rev-vdW-DF2 run on Al(acac) adsorbed on Cu(111), acac: acetylacetonate finished: d_min(Al–Cu), adsorbate Al to surface Cu = 2.40 Å, d_max(C-C) within the adsorbate = 1.49 Å, d(Al–O) in the adsorbate = 1.83 Å, d(C–O) in the adsorbate = 1.30 Å